Calculated properties

Within DFT-r2SCAN, the (10-10) surface of CsVI3 in P63/mmc (13.8 Å film) (remark: not the ground state) is found to have an electron affinity of 2.2 eV.
Within MS-B86bl, the Sn3Se4(1 1 0) surface in C2/m (t_film = 7.6 Å) is found to have an electron affinity of 4.4 eV.
the SrGeN2(0 0 1) surface in P21/c (t_film = 7.9 Å) was studied in DFT (LDA), where its electron affinity equals 2.2 eV.
the Pb5S4Se(1 1 0) surface in I4/m (t_film = 13.3 Å) was studied in HSE12, where its electron affinity equals 3.1 eV.